Computed values

Crystal & Space group & System & Functional & Remark & Result \\
\hline
BaGeSi$_3$O$_9$ & P$\bar{6}$c2 & $\mathrm{K_{Ba}}$ & r2SCAN with HSE06 band edges & further charges may be stable & emission bandwidth at 300 K for electron capture by a center of charge 0 0.81 eV \\
8H-SiC & - & $\mathrm{Al_{C}}$, site 2b at 1/3 2/3 0.22 & r2SCAN with HSE06 band edges & further charges may be stable & emission FWHM at 300 K for hole capture in charge state -1 0.41 eV \\
LiCuO & I4/mmm & Mg on Cu's site & r2SCAN with HSE06 band edges & - & emission FWHM at 300 K for hole capture in charge state 0 0.29 eV \\
Cu$_2$MoS$_4$ & P$\bar{4}$2m & $\mathrm{F_{S}}$ & r2SCAN+rVV10 with HSE06 band edges & - & emission FWHM at 300 K for hole capture in charge state 0 0.20 eV \\
HfZrO4 & P21 & O vacancy, site 2a at 0.43 0.14 0.37 & DD-RSH-CAM & further charges may be stable & emission FWHM at 300 K for hole capture in charge state +1 0.64 eV \\
Ba$_2$InGaO$_5$ & Imma & $\mathrm{Mg_{Ga}}$ & r2SCAN with HSE06 band edges & further charges may be stable & emission bandwidth at 300 K for electron capture by a center of charge 0 0.59 eV \\
burpalite (Na$_2$CaZrSi$_2$O$_7$F$_2$) & - & $\mathrm{V_{F}}$, site 4e at 0.13 0.61 0.52 & r2SCAN with HSE06 band edges & further charges may be stable & emission FWHM at 300 K for hole capture in charge state 0 0.69 eV \\
BaGeF6 & R-3m & Cr on Ge's site & r2SCAN with HSE06 band edges & Its formation energy is below zero at every Fermi level, so either the crystal takes up this defect in bulk, or a competing phase that would limit it isn't listed & emission bandwidth at 300 K for electron capture by a center of charge 0 0.78 eV \\
Mg$_2$V$_2$O$_7$ & P$\bar{1}$ & $\mathrm{O_{i}}$ & r2SCAN with HSE06 band edges & - & emission FWHM at 300 K for hole capture in charge state -2 0.65 eV \\
Pb$_3$ZrTi$_2$O$_9$ & Pmm2 & $\mathrm{Al_{Zr}}$ & r2SCAN with HSE06 band edges & further charges may be stable & emission bandwidth at 300 K for electron capture by a center of charge 0 0.61 eV \\
rutile TiO2 & P42/mnm & H on O's site & DD-RSH-CAM & further charges may be stable & emission FWHM at 300 K for hole capture in charge state 0 0.76 eV \\
Ca$_4$P$_6$O$_{19}$ & P$\bar{1}$ & $\mathrm{La_{Ca}}$, site 2i at 0.19 0.01 0.63 & r2SCAN with HSE06 band edges & - & emission FWHM at 300 K for hole capture in charge state -3 0.97 eV \\
Sr2CaBN3 & P4/mmm & N vacancy, site 1a at 0 0 0 & r2SCAN with HSE06 band edges & further charges may be stable & emission FWHM at 300 K for hole capture in charge state +1 0.41 eV \\
zinc-blende GaN & F$\bar{4}$3m & $\mathrm{P_{N}}$ & r2SCAN with HSE06 band edges & - & emission bandwidth at 300 K for electron capture by a center of charge +1 0.34 eV \\
ZnBeSi$_2$N$_4$ & I$\bar{4}$ & $\mathrm{V_{Be}}$ & r2SCAN with HSE06 band edges & further charges may be stable & emission bandwidth at 300 K for electron capture by a center of charge -1 0.60 eV \\
bridgmanite (MgSiO3) & Pnma & P on Si's site & r2SCAN with HSE06 band edges & - & emission FWHM at 300 K for hole capture in charge state -1 0.93 eV \\